At the PBEsol + Boltzmann transport level, Ta3B4 (Immm) (remark: the same calculation in r2SCAN missed its lab check) shows an electron mean free path at 295 K, as ρλ over the phonon-limited resistivity (along a) of 12.1 nm, an electron mean free path at 295 K, as ρλ over the phonon-limited resistivity (along b) of 11.3 nm, an electron mean free path at 295 K, as ρλ over the phonon-limited resistivity (along c) of 11.8 nm, a current-weighted electron mean free path at 295 K (along a) of 12.8 nm, a current-weighted electron mean free path at 295 K (along b) of 12.2 nm and a current-weighted electron mean free path at 295 K (along c) of 12.6 nm.